Calculated properties

r2SCAN + SOC predicts that rhombohedral Li3Sc3HfSe8 in R-3m has a spin-orbit splitting energy Δ0 of the valence band of 0.46 eV, a valence-band spin splitting of 0.00 meV, a valence-band spin-splitting coefficient α of 0.00 eV Å, a CB split-off energy of 0.059 eV and a SOC-induced conduction-band spin splitting of 0.00 meV.
r2SCAN + SOC gives tetragonal Ca3MgSe4 in P4/mmm a spin-orbit splitting energy Δ0 of the valence band of 0.40 eV, a valence-band spin splitting of 0.00 meV, a valence-band spin-splitting coefficient α of 0.00 eV Å, a SOC-induced conduction-band spin splitting of 0.00 meV and a conduction-band spin-splitting constant α of 0.00 eV Å.